Computed values

formula	case	method	remark	quadrupole coupling constant C_Q of ¹¹⁵In [MHz]	quadrupole asymmetry parameter η
a-InGaZnO (In:Ga:Zn = 2:1:1)	In atom (with a share of the trapped electrons; neighbours O at 2.09, 2.10, 2.21, 2.32 and 2.49 Å; nearest metal In at 2.89 Å; 4.07 Å from the defect) at interstitial H (charge -1; as a hydroxyl; nearest metals Zn at 2.6 Å, In at 2.7 Å, In at 3.0 Å, In at 3.1 Å and In at 3.1 Å)	DFT-r2SCAN	such values missed their lab check, which had only other elements; a learned potential made the glass; metals trap two of the electrons, and in HSE06 such forms are almost never as stable as charge +1; includes a lasting rearrangement of the glass	261	0.68